Formula  Space group  System  Theory  Remark  Result
C54 TiSi2(001)/TiN(111) (N-terminated) coincidence interface with S at a substitutional Ti site  -  substituting for Ti 1.6 Å from the interface plane, 1 solute per 1.38 nm², 7:19 surface-cell match, 4.2° rotation, TiN strained -3.1% and -3.6%, a < b < c setting  DFT-r2SCAN  not checked against measurements; an idealized interface, with no sites tried inside the TiN; may depend strongly on the coverage; the solute relaxes over 1 Å off that site  E_seg relative to a substitutional site in bulk TiSi2 (negative if bound) -2.22 eV
Mo(110), with half a layer of O in threefold hollows (2×1)  -  C atom (in C13H17HfO; bonded to H, 2 C and Hf; one of 8 alike) of reacted Hf(MeCp)2Me(OMe) (split into C13H17HfO (on Mo and O) and CH3 (on Mo)), coverage 0.55 per nm²  RPBE ΔSCF on r2SCAN+rVV10 geometries  not checked against measurements; other products may be lower  core-level C 1s binding-energy shift (relative to C bonded to H, 2 C and Hf in gaseous Hf(MeCp)2Me(OMe), a mean over 8 such atoms, after adding the adsorbate-free surface's work function) -0.26 eV
interstitial H at the Σ3 (112)[1-10] symmetric tilt grain boundary in diamond-cubic Si  -  charge +1, one solute atom per 1.45 nm²  DD-PBE0  not checked against measurements; no finite-size charge correction  ΔE_seg for the lowest-energy segregation site, bulk Si interstitial reference (negative = attractive) -0.40 eV
O-vacancy defect near the HfO2(100) (orthorhombic)/SiO2 (amorphous) interface  -  5.0 Å into the amorphous SiO2 from interface 1, total charge 0, reaction: Si-Si + H2O → Si-OH + H-Si  r2SCAN+rVV10 + transition-state theory with a kT/h prefactor  one path at one site in one model; may include a change elsewhere in the stack; the products have a lower arrangement; not checked against measurements  decadic logarithm of the ZPVE-corrected rate constant of the reverse reaction in s⁻¹ at 125 °C -19.0; decadic logarithm of the ZPVE-corrected rate constant of the reverse reaction in s⁻¹ at 400 °C -5.7
cubic Co  Fm-3m  (3 -1 1) surface, miscut from (100), without reconstruction  r2SCAN+rVV10 on rescaled PBEsol geometries  not checked against measurements  surface energy σ 3.02 J/m^2
tetragonal MgZnSe2  P-4m2  Ta(i), ordered alloy  DFT-HSE06  a lower state may be missing; this method missed its lab check on levels  zero-phonon line energy E_ZPL for capture of a hole by the defect with charge +1 2.16 eV; Franck–Condon shift for hole capture at charge +1 0.67 eV; mean phonon energy Eph for capture of a hole by the +1 charge state 18 meV; Huang–Rhys factor S (lower bound, hole capture, q = +1) 37.5; classical barrier for nonradiative hole capture in charge state +1 0.82 eV; PL peak position for radiative hole capture by the +1 charge state 1.48 eV
GaN(0001) with H2O adsorbed on a quarter of the first-layer Ga atoms and OH on all the others  -  C atom (in C2H6Al; bonded to 3 H and Al; one of 2 alike) of the adsorbed product of the step O-H* + AlMe3 → O-AlMe2* + CH4, adsorbate coverage of 0.95 per nm²  HSE06 ΔSCF on r2SCAN+rVV10 geometries  its lab check passed, but had no case like this; the slab has an unscreened polarization field; the surface is metastable, as it has a lower form; the slab's own field lowers the top's lines by roughly 0.2 eV against the substrate's; the product may have lower forms  C 1s BE (vs. E_vac of the adsorbate-free surface, one-point calibration to experiment) 287.95 eV
amorphous In-Ga mixed oxide with a molar In-to-Ga ratio of 1:1  -  O atom (bonded to 2 In and 2 Ga; 2.86 Å from the defect) at interstitial H (charge -1; as H on metal; nearest metals In at 1.8 Å, In at 2.1 Å, Ga at 2.7 Å, In at 3.2 Å and Ga at 3.4 Å)  LAK on r2SCAN geometries  such values missed their lab check; a learned potential made the glass; usually not the lowest form at this charge; includes a lasting rearrangement of the glass; the sign means little, as η is near 1  electric quadrupole coupling constant C_Q of the O-17 nucleus 1.94 MHz
surface reaction cyclo[CCCH2CH2CHCHCH2CH2](ads) → cyclo[CCCH2CH2CCHCH2CH2](ads) + H(ads) on Ir(100)  -  -  r2SCAN+rVV10//rev-vdW-DF2  the same calculation in rev-vdW-DF2 missed its lab check  activation barrier relative to the adsorbed reactant 0.16 eV
formation of N(CH3)2* and SiH3* from SiH3N(CH3)2* on the Si-terminated (10-12) face of NbSi2 precoated with silicon at 13.7 at./nm²  -  periodic surface cell of 1.53 square nanometres  rev-vdW-DF2  not checked against measurements; the surface itself rearranges; the layer rearranges into a higher form than its reference, and a lower one may exist; the layer has a lower arrangement that the search missed  reaction energy at infinite separation of the adsorbed species -0.50 eV
a-In–Ga–Zn–O with cation ratio In:Ga:Zn = 2:3:1  -  In atom (bonded to 4 O and 1 H; to 4 O without the defect; 1.82 Å from the defect) at an O vacancy holding one H (charge -1; as H on metal; the missing O was bonded to 3 In; nearest metals In at 1.8 Å, In at 2.3 Å, In at 2.5 Å, Zn at 2.9 Å and Ga at 3.0 Å)  DFT-r2SCAN  not checked against measurements; a learned potential made the glass; metals trap two of the electrons, and in HSE06 such forms are almost never as stable as charge +1; without the cell's charged background, about 0.2 eV higher per unit of positive charge; with the core hole its sign may differ  initial-state In 1s core-level binding energy shift relative to the In average in the defect-free film 0.42 eV; ΔEB(In 1s, initial state) with respect to the same site in the defect-free cell 0.69 eV
monoclinic Ga2O3  -  (Cl(O)–Li(Ga)) defect complex, charge +1, spin 1, on the Ga site with 4 O at a mean 1.84 Å and the O site with 3 Ga at a mean 1.91 Å, about Cs symmetry, nucleus: Ga with 4 O at 1.82 to 1.89 Å, 1.89 Å from the atom with the most spin, mean of 2 alike  PBEsol on HSE06 geometries  the isotropic part lacks core polarization  ⁶⁹Ga isotropic hyperfine coupling -32.4 MHz; ⁶⁹Ga anisotropic hyperfine parameter b (A∥ = a + 2b) 0.75 MHz
a-In–Ga–Zn–O with cation ratio In:Ga:Zn = 1:1:2  -  Zn atom (bonded to 4 O; 2.51 Å from the defect) at interstitial H (charge -1; as a hydroxyl; nearest metals Zn at 2.4 Å, Zn at 2.5 Å, Zn at 2.5 Å, Ga at 2.5 Å and Zn at 2.9 Å)  DFT-r2SCAN  such values missed their lab check; a learned potential made the glass; it may ionize in a larger cell; metals trap two of the electrons, and in HSE06 such forms are almost never as stable as charge +1  ⁶⁷Zn quadrupole coupling constant (C_Q) 25.8 MHz; quadrupole asymmetry parameter η 0.38
zinc-blende GaAs  -  (O(As)–S(As)) defect complex, charge +1, spin 1/2, about Cs symmetry, nucleus: As with 4 Ga at 2.44 to 2.48 Å, 2.48 Å from the atom with the most spin, mean of 2 alike  DD-PBE0 on HSE06 geometries  this charge is never the stable one  eQV_zz/h at the ⁷⁵As nucleus 30.5 MHz; Voronoi spin population of the atom 0.084 electrons
4H-SiC  P63mc  (Al(Si)–C(Si)) defect complex, polytype: 4H, charge: 0, electron spin: 1/2, sites: quasi-cubic Si + quasi-cubic Si, symmetry: ~C1  r2SCAN on HSE06 geometries  -  combined contribution of all aluminum atoms to the net spin magnetisation 0.04 electrons; combined contribution of all carbon atoms to the net spin magnetisation 0.94 electrons; combined contribution of all silicon atoms to the net spin magnetisation 0.03 electrons
polar Pca2₁ phase of ZrO2 with 6.25 cat.% In and compensating vacancies on 1.56% of O sites  -  on a (001) polar-phase template at -2% epitaxial strain, in its own energetically favored orientation, one Zr30In2O63 quasirandom configuration  r2SCAN+rVV10  -  V per cation 33.94 Å³; mean biaxial stress (tension positive) -1.3 GPa
aqueous cleavage of the Al-O bond of Al(OH)2(H2O)-OSi(OH)3 (a cluster model of a silicate of Al) by oxalic acid  -  3 additional explicit water molecules, 1 M etchant, pathway in which the metal first binds the incoming group  LC-ωPBE-D3(BJ)/SMD//B3LYP-D4  this method missed its lab check; includes the metal's uptake of water; the metal may hold too few waters; forms with a further bridge, which can be much lower, were left out  G(reactant complex) − G(separated reactants) at 25 °C -34.8 kJ/mol; activation free energy from the separated reactants to the first transition state (Al–O bond formation) at 25 °C 4.5 kJ/mol
o-HfO2  Pca21  (La(Hf)–Ta(Hf)) defect complex, charge -1, spin 1/2, about C1 symmetry, nucleus: Hf with 7 O at 2.03 to 2.27 Å, 3.43 Å from the atom with the most spin  PBEsol on HSE06 geometries  the electron may be partly the host's own  Voronoi spin population of the atom 0.002 electrons
hydroxylated monoclinic ZrO2(001), with 7.5 bridging OH per nm²  -  Ti atom (in C9H21O3Ti; bonded to 3 O, and to 3 O of the surface) of the adsorbed product of the step O-H* + Ti(OiPr)4 → O-Ti(OiPr)3* + iPrOH, coverage 0.93 per nm²  r2SCAN ΔSCF on r2SCAN+rVV10 geometries  not checked against measurements; the product may have lower forms; less sure for a transition metal in a compound  core-level Ti 2p3/2 binding-energy shift (relative to Ti bonded to 4 O in gaseous Ti(OiPr)4) 0.20 eV; initial-state part of the Ti 2p3/2 shift (relative to Ti bonded to 4 O in gaseous Ti(OiPr)4) 1.43 eV; final-state (screening) part of the Ti 2p3/2 shift (relative to Ti bonded to 4 O in gaseous Ti(OiPr)4) -1.23 eV
step Si3H8* → SiH3SiH2* + SiH3* on the (131) surface of C54-TiSi2 (a < b < c) with Si/Ti termination  -  -  RPBE//rev-vdW-DF2  it probably has a faster way to split; only an estimate, as no saddle converged  activation barrier relative to the adsorbed reactant 0.19 eV; apparent activation energy relative to the gas-phase reactant -0.49 eV
Al-doped α-Ga2O3 (R-3c) with 3.12% of the Ga sites substituted (1.3×10²¹ cm⁻³)  -  periodic dopants in charge state q = 0, undoped lattice parameters from r2SCAN, w/o SOC  LAK on r2SCAN geometries  not checked against measurements  ΔEV on doping (host-core aligned) 0.009 eV; VBM spectral weight 98 %; Al-projected weight of the valence-band edge 0.1 %; EC(doped) − EC(undoped) with the host cores aligned 0.036 eV; spectral weight retained by the conduction band edge 100 %; projection of the CBM state onto Al 0.7 %
bare α-Al2O3(0001)  -  reaction WCl5 → WCl4* + Cl* (dissociative adsorption), computational cell spanning 1.37 nm^2  r2SCAN+rVV10  -  zero-point energy correction to the activation barrier from the adsorbed state -0.02 eV; ZPE(TS) − ZPE(separated reactants) 0.02 eV; zero-point energy correction to ΔE_rxn (separated reactants → product) 0.02 eV
amorphous InGaZnO4 with a low mass density of 5.24 g cm⁻³  -  O vacancy holding one H (charge -1; with two electrons trapped on metals)  DFT-r2SCAN  not checked against measurements; a learned potential made the glass; with the core hole its sign may differ; some sites may ionize in a larger cell; some sites include a lasting rearrangement of the glass; most sites are probably less stable than at charge +1  scatter (1σ) of the initial-state O 1s binding-energy shift among 30 sites, each averaged over the O within 4 Å of the defect, relative to the same atoms without it 0.11 eV
α-quartz SiO2(10-10) with 7.6 vicinal silanols per nm², after replacing 2.3 OH per nm² by Cl  -  in-plane supercell area: 1.31 nm2  r2SCAN+rVV10  -  modification-induced vacuum level shift, measured against the potential deep inside the slab -0.18 eV